First-principles data

Calculations on an O vacancy with 2 H atoms added near the interface between orthorhombic Hf0.5Zr0.5O2(100) and amorphous SiO2 (5.7 Å deep in a-SiO2, measured from interface 1) with hybrid DFT (HSE06) (remark: one site in one model) yield a net spin magnetic moment in charge state +1 of 1 μB and a largest atomic Hirshfeld spin population, on Si, charge state +1 of 0.57 μB.
With DFT (r2SCAN), we obtain for Ni interstitial in a-Ta3N5 (charge state +2, averaged over cells) (remark: not checked against measurements; a learned potential made the glass; a lower path may be missing) a diffusion barrier for 10 Å of travel starting at the global-minimum site of 2.36 eV.
Calculations on the reaction N-H* + HfI4 → N-HfI3* + HI (first ligand exchange) on β-Si3N4(0001) with 6.0 surface NH2 and 6.0 surface NH species per square nanometre (A = 1.50 nm² per surface cell) with ωB97M-V//r2SCAN+rVV10 (remark: r2SCAN+rVV10 missed its lab check on barriers; a lower path may exist; the path ends above the lowest product, and the step's own rise may be far lower) yield an overall kinetic barrier for reaction and desorption (largest cumulative climb between any state and a later one) of 0.85 eV.
Calculations on gaseous Co(CF3)(CO)4 (name: tetracarbonyl(trifluoromethyl)cobalt) with ωB97M-V//ωB97X-D3(BJ) yield a Co 3d AO contribution to the ionized MO (vertical ionization) of 70 %, a C 2p AO contribution to the ionized MO (vertical ionization) of 13 %, an O 2p AO contribution to the ionized MO (vertical ionization) of 10 %, a C 2s AO contribution to the ionized MO (vertical ionization) of 5 % and a hole-orbital RMS radius (vertical ionisation) of 1.3 Å.
With HSE06 on r2SCAN+rVV10 geometries, we obtain for the 180° domain boundary on (21-30) in wurtzite CuI (IDB*, kink density 1 per 2.5 cells, wall displacement via kink migration) (remark: not checked against measurements; the functionals may have ended in unlike forms of the wall; a lower form on the path isn't counted) a wall energy of 87.3 mJ/m².
With rev-vdW-DF2//r2SCAN+rVV10, we obtain for the reaction AlMe3 → AlMe2* + Me* (dissociative adsorption) on uncovered Pt(111) surface (A = 1.07 nm² per surface cell) (remark: r2SCAN+rVV10 missed its lab check on barriers; a higher saddle may lie on the way; its electronic state is in doubt; other bonds change too; the saddle covers only a later part of the step; the saddle covers only part of the step) a reverse barrier height Eb,rev of 0.79 eV.
Calculations on the reaction SiI3N(C(CH3)(NCH(CH3)2))(CH(CH3)2)* → SiI2N(C(CH3)(NCH(CH3)2))(CH(CH3)2)* + I* on Ni/Si-terminated NiSi(010) (axes b < a < c) with harmonic transition-state theory on rev-vdW-DF2 (remark: this method missed its lab check on barriers; the surface itself rearranges; a lower, chelated state may have been missed) yield a 200 °C forward rate constant, log10(k/s⁻¹) of 9.6, a 300 °C forward rate constant, log10(k/s⁻¹) of 9.9 and a 400 °C forward rate constant, log10(k/s⁻¹) of 10.1.
Calculations on H3PO4-assisted aqueous Si–N bond hydrolysis at Si(NH2)2-NH in the cyclic silicon nitride cluster model Si(NH2)2NH(SiH2NH)3 (3 additional explicit H₂O, etchant at 1 mol L⁻¹, associative reaction path) with LC-ωPBE-D3(BJ)/SMD//B3LYP-D4 (remark: this method missed its lab check; the change with temperature is unreliable; probably overstates the barrier, as another protonated group would leave first; another path, with a much lower barrier, may be taken instead; ωB97M-V's Si-N barriers are far below those from measured etch rates) yield a log10 of the Eyring rate constant per bond (s⁻¹) at 80 °C and 1 M etchant of 4.3 and a log10 of the Eyring rate constant per bond (s⁻¹) at 160 °C and 1 M etchant of 5.8.
With HSE06-D3(BJ)//r2SCAN+rVV10, we obtain for the reaction O-H* + Nb(OEt)5 → O-Nb(OEt)4* + EtOH (first ligand exchange) on hydroxylated α-Al2O3(0001), with 15.3 bridging OH per nm² (in-plane supercell area of 1.37 nm²) (remark: not checked against measurements) a reactant adsorption energy (negative if bound) of -2.08 eV, an E(separated products) − E(separated reactants) of -0.68 eV, an energy of the separated products relative to the separated reactants for the best site identified of -1.39 eV, an energy of the adsorbed products relative to the separated reactants, prior to desorption of -2.10 eV and a desorption energy E_des of the gaseous product of 1.42 eV.
Calculations on Pd substituting for Mo in amorphous MoN (unweighted average over sites) with DFT (r2SCAN) (remark: not checked against measurements; a learned potential made the glass; only 1 site gave a value; sites were chosen for an easy hop of the host's atom) yield a binding energy to a neighboring Mo vacancy (positive = attractive) of 0.50 eV and a vacancy-hop activation energy relative to Mo self-diffusion (migration barrier difference minus binding energy) of -1.18 eV.
With r2SCAN+rVV10, we obtain for one Nb atom on free-standing pristine monolayer 1T-PtS2 (remark: this method missed its lab check; at its deepest site the atom has taken the place of one Pt, which it pushed off) a binding strength at the deepest site, measured from the isolated atom (positive if bound) of 6.42 eV and a relative energy of the deepest site (zero: Nb atom in its bulk) of 0.34 eV.
With r2SCAN+rVV10, we obtain for a freestanding ZrO2 membrane with (001) faces and 6 cation layers, derived from the polar oIII polymorph (Pca2_1) (polar c axis, 1×2 cell, 2 OH⁻ on the P+ face and 2 H⁺ on the P− face, 2 La_Zr + 1 V_O per 53 Å² cell, La in the outermost cation layer of the P+ face) (remark: not checked against measurements; sensitive to the arrangement of H) a vacuum-level step change ΔΔE_vac (doped minus undoped, positive minus negative side of the polarisation) of -0.32 eV.
With rev-vdW-DF2//r2SCAN+rVV10, we obtain for the reaction Hf* + 4 F* + 2 CH4(g) → Hf vacancy + HfF2(CH3)2(g) + 2 HF(g) at a top Hf atom (originally bonded to 6 F) on (-111) HfF4 surface (surface area of 1.78 nm² per cell) (remark: r2SCAN+rVV10 missed its lab check on which materials etch) a net reaction energy per atom removed of 6.92 eV.
Calculations on Nb substituting for Rh at the Σ3 (111)[1-10] symmetric tilt grain boundary in RhAl with the CsCl structure (lowest-energy site, one solute atom per 0.61 nm²) with DFT (r2SCAN) yield a minimum Nb-Al distance from the solute of 2.76 Å, a minimum Nb-Rh distance from the solute of 3.12 Å, a m_Hirshfeld of the Nb solute of 0.43 μB and a volume of the Voronoi polyhedron around the Nb solute of 17.0 Å³.
With r2SCAN+rVV10, we obtain for one H2 molecule in amorphous GeSe (remark: not checked against measurements; a learned potential made the glass; in some cells the top is approximate, as no saddle converged, or a lower path may be missing) a median percolation barrier for permeation through 5 glass cells, each measured from the free gas of 0.73 eV, a zero-point-corrected permeation barrier (maximum along the most favorable pathway through the glass, referenced to the isolated gas-phase species, median of 5 simulation cells) of 0.83 eV, a median migration energy Em of 5 model cells (deepest site to the peak of the lowest-barrier path across the glass) of 0.75 eV and a median ZPE-corrected diffusion barrier over 5 cells, from the most stable site to the highest point of the easiest path through the amorphous network of 0.78 eV.
With rev-vdW-DF2, we obtain for CH3OH adsorbed on the (0001) surface of ruthenium precovered with 1.3 cod per nm² (1.59 nm² cell, cod: 1,5-cyclooctadiene) a net QTAIM charge on the adsorbate of -0.03 e, a work function shift upon adsorption of -0.25 eV and a harmonic ν_max of the adsorbate of 3415 cm-1.
With DFT (r2SCAN), we obtain for interstitial oxygen near the 4H-SiC(0001)/Al2O3 interface (0.4 Å into the amorphous Al2O3 from interface 2, the C face, (000-1), of 4H-SiC against Al2O3, bonded to 1 C + 2 Si at charge +2, bonded to 1 Al + 1 C at charge -2) (remark: one site in one model; includes a wider rearrangement of the stack; involves a charge that breaks a bond of the interface's own; not converged with the cell's size; the same calculation in HSE06 missed its lab check) an effective U for charge state 0 of 1.41 eV and an effective U for charge state -1 of -0.37 eV.
Calculations on 3-atom iron cluster on the (111) surface of copper (most stable cluster geometry obtained, surface reaction not included) with RPBE (remark: the same calculation in r2SCAN+rVV10 missed its lab check) yield an energy released per atom when isolated adatoms aggregate into the cluster (positive if exothermic) of 0.62 eV, a detachment energy of one atom to an isolated adatom of 1.23 eV, an E_f/atom, referenced to the bulk metal of 1.29 eV and an E_bind per atom, free-atom reference (positive = stable) of 2.98 eV.
With ωB97M-V/SMD//B3LYP-D4, we obtain for the cleavage of the Si–O bond by aqueous F⁻ in the Si(OH)2F-OSi(OH)3 cluster model of SiO2 (2 additional explicit H₂O, etchant at 1 mol L⁻¹, associative reaction path) (remark: this method missed its lab check) a Gibbs free energy barrier at 25 °C (largest rise from the reactants or any preceding minimum) of 63.0 kJ mol⁻¹, a log10 of the Eyring rate constant per bond (s⁻¹) at 25 °C and 1 M etchant of 1.8 and a log_10 of the per-bond second-order Eyring rate constant (M⁻¹ s⁻¹) at 25 °C in the dilute limit of 6.5.
With r2SCAN on r2SCAN+rVV10 geometries, we obtain for a surface Ga atom (bonded to 5 O, and to F of the adsorbate; 1.6 Å below the adsorbate-free surface's top heavy atom) beside reacted NF3 (split into NO (with O from the slab, with no bond to the surface) and 3 × F (on Ga)) on clean (010) surface of β-Ga2O3 (coverage 0.73 × 10¹⁴ cm⁻²) (remark: the surface is metastable, as it has a lower form; other products may be lower) a ground-state Bader charge of Ga of 2.00 e and a Ga Bader charge (core-hole state, incl. hole charge) of 2.39 e.
With ωB97M-V//r2SCAN+rVV10, we obtain for the reaction Al(CF3COO)2* + F* → Al vacancy + AlF(CF3COO)2(g) at a top Al atom (originally bonded to 5 F) on 5-fold site of α-AlF3(01-12) (surface area of 1.92 nm² per cell) (remark: not checked against measurements; a state may be metastable) an energy required for desorption of the etch product of 6.30 eV.
With hybrid DFT (HSE06), we obtain for the H interstitial near the interfaces of a Hf0.5Zr0.5O2/SiO2/Si(001) gate stack (in amorphous SiO2, 0.7 Å from interface 1 (SiO2 on the top Si(001) surface), bonded to 2 Si for q = +1 and 1 Si for q = -1) (remark: one site in one model; shallow levels aren't counted; its depth differs with its charge) a thermodynamically stable charge state with the Fermi level at the Si valence band maximum of 1 e and an equilibrium defect charge for the Fermi level at EC of Si of -1 e.
With PBEsol ΔSCF on HSE06 geometries, we obtain for an N atom (bonded to 4 Ga at 1.91 to 1.99 Å; 2.3 Å from the defect's centre; 1.6 Å into the GaN from the interface at the Ga face (0001) of GaN) at interstitial H (charge -1; 2.9 Å into the GaN from the interface at the Ga face (0001) of GaN) in a stack of pseudomorphic Al0.25Ga0.75N on GaN(0001) (remark: atoms' shifts narrowly missed their lab check; one small model of the interface; the alloy is an ordered stand-in) a change in the same atom's N 1s binding energy on introducing the defect of -0.54 eV, an initial-state N 1s binding energy shift relative to the same atom in the defect-free structure of -0.49 eV and a screening part of the defect-induced N 1s core-level shift (same atom, with vs. without the defect) of -0.05 eV.
Calculations on an ordered monolayer of the carboxylic acid C9H18O2 (R-COOH → RCOO* + H*, R = octyl, H* on a surface anion) on pristine (110) surface of rutile SnO2 (2.33 × 10¹⁴ molecules/cm², 1 per cell) with BEEF-vdW on rev-vdW-DF2 geometries (remark: not checked against measurements; sensitive to the slab's thickness) yield a per-molecule reaction energy ΔEr (from the uncoated surface and gaseous reactant, ΔEr < 0 favorable) of -2.69 eV.
Calculations on Te on O's site in monoclinic ZrO2 (space group P21/c) (charge -1, spin 1/2, on the O site with 3 Zr at a mean 2.09 Å, about C1 symmetry, nucleus: Zr with 7 O at 2.04 to 2.39 Å and 1 Te at 3.41 Å, 4.12 Å from the atom with the most spin) with PBEsol on HSE06 geometries (remark: hardly checked against measurements for such a metal; the orbital term is left out, and may be large; the isotropic part lacks core polarization) yield a ⁹¹Zr anisotropic hyperfine coupling constant b (A∥ = a + 2b) of 1.34 MHz.
With r2SCAN with HSE06 band edges, we obtain for Ti-site Rh (Rh(Ti)) in tetragonal TiPbO3 (remark: a charge may not be stable) a most positive thermodynamically stable charge state of 2 e.
With binary-encounter-Bethe (BEB) theory on G0W0 levels//ωB97X-D3(BJ), we obtain for gaseous WMe6 (name: hexamethyltungsten) (remark: not checked against measurements) a peak total electron-impact ionisation cross-section of 27.2 Å² and an electron energy at the ionization cross section maximum of 68 eV.
Calculations on gaseous WOCl4(AsH3) (name: (arsine)tetrachlorooxotungsten) with binary-encounter-Bethe (BEB) theory on G0W0 levels//ωB97X-D3(BJ) (remark: not checked against measurements) yield a peak total electron-impact ionisation cross-section of 24.8 Å² and an electron energy at the ionization cross section maximum of 70 eV.
With DFT (r2SCAN), we obtain for dissolved Os in Ru2Al3 (space group I4/mmm) (rich limits set by the pure elements or spontaneous vacancies, ignoring other compounds) (remark: this method missed its lab check; this route is in doubt) an equilibrium Ea for Ru-vacancy-assisted diffusion from the ground-state site, Ru-rich of 5.93 eV, an activation energy for Al-vacancy-mediated diffusion at equilibrium under Ru-rich conditions, referenced to the most stable site of 3.35 eV, an activation energy for Ru-vacancy-mediated diffusion at equilibrium under Al-rich conditions, referenced to the most stable site of 4.02 eV and an equilibrium Ea for Al-vacancy-assisted diffusion from the ground-state site, Al-rich of 7.82 eV.
Calculations on a shorted capacitor of wurtzite GaN (0001) between LaO-ended LaNiO3(001) electrodes (8 cation planes thick, cubic perovskite LaNiO3 strained to fit the film, single domain) with LDA on r2SCAN+rVV10 geometries (remark: not checked against measurements; an electrode reconstructed; an interface reacted) yield an electric field in the film perpendicular to the interfaces (positive in the polarisation direction) of -5.0 MV/cm.
With DFT (PBEsol), we obtain for a 3-atom Nb cluster on bare θ-TaN(0001), ending in Ta (lowest form found, unreacted with the surface) (remark: the same calculation in r2SCAN+rVV10 missed its lab check; the program warned about an electronic state) an E_bind per atom, free-atom reference (positive = stable) of 7.21 eV.
Calculations on the aqueous cleavage of the Ge-N bond of GeF3-NHGe(OH)3 (a cluster model of the oxidised surface of a nitride of Ge) by water (3 further explicit waters, in pure water, associative path) with LC-ωPBE-D3(BJ)/SMD//B3LYP-D4 (remark: this method missed its lab check) yield a ΔGRC relative to isolated reactants (T = 25 °C) of 12.9 kJ mol⁻¹, a free-energy difference at 25 °C (first intermediate, an adduct, minus separated reactants) of -12.7 kJ mol⁻¹, a ΔG(IM2) relative to isolated reactants (adduct, T = 25 °C) of -24.4 kJ mol⁻¹, a free energy of the third activated complex (H transfer) relative to the sum of the individual reactant free energies at 25 °C of -17.8 kJ mol⁻¹, a ΔG(INT3, adduct) vs. separated reactants at 25 °C of -32.0 kJ mol⁻¹ and a free energy of the fourth transition state (forming the Ge–O bond) with respect to the isolated reactants at 25 °C of -18.8 kJ mol⁻¹.